[SCAN] rock-salt BaSe (Fm-3m), +2% biaxial strain in the (001) plane, other dimensions held: theoretical bandgap = 2.33 eV [measured: unstrained BaSe (Fm-3m): band gap = 3.7 eV]
[DFT-PBEsol] ordered MoAs0.5P0.5 (P-6m2, no. 187): cell length a = 3.252 Å, cell length c = 6.520 Å, mass density = 8.279 g/cm3, mean NN distance = 2.463 Å
[DFT-PBEsol] Ge2PtW (Fm-3m, no. 225): single-crystal elastic constant C44 = 60.47 GPa, Drude plasma energy ħω_p averaged over directions = 5.057 eV, directionally averaged resistivity–mean free path product = 15.16 10⁻¹⁶ Ω m², νH = 0.331, polycrystalline P-wave velocity = 4.585 km s⁻¹, transverse elastic wave velocity in the polycrystal = 2.305 km s⁻¹
[DFT-PBEsol] Al2TaTi (P4/mmm, no. 123), SL with (m, n) = (1, 1): ab-plane electron-phonon resistivity at 300 K = 15.82 micro-ohm cm, e-ph resistivity at 300 K (I ∥ c) = 16.89 micro-ohm cm, λ = 0.383, mean free path of electrons at 300 K = 6.931 nm